Simulation summary

Calculations on Cs₂FeGeTe₄ in I4̄2m with r²SCAN yield a net spin moment of 0.50 μB/atom.

With r²SCAN, we obtain for BAl4As4Sb in I-4m2 a formation enthalpy of -0.28 eV atom⁻¹.

Calculations on PbS₄Te₂Zn₅ in Cm with GGA-PBEsol yield an atomic volume of 23.8 Å3/atom.

With HSE06, we obtain for B₂O₆SiSr in R3̄ (remark: without LO-TO splitting) a highest optical phonon frequency at Γ of 1284 cm⁻¹.

With HSE06, we obtain for CaCo₃Cu₃La₃Li₂ in C2 a theoretical E_g of 0.00 eV.

With PET-MAD-S 1.6 (machine-learned potential), we obtain for L12 TaCo3 in Pm-3m (+1.6% biaxial strain in the (111) plane) an elastic strain energy of 9.687 meV/atom and a mean in-plane stress σ_∥ (positive = tensile) of 8.045 GPa.

Calculations on BaGeZn in P6₃/mmc with HSE06 (remark: without LO-TO splitting) yield a highest optical phonon frequency at Γ of 189 cm⁻¹.

With GGA-PBEsol, we obtain for VRu2Zn in Fm-3m (at 10 GPa) (remark: without LO-TO splitting) a highest optical phonon frequency at Γ of 255 cm⁻¹.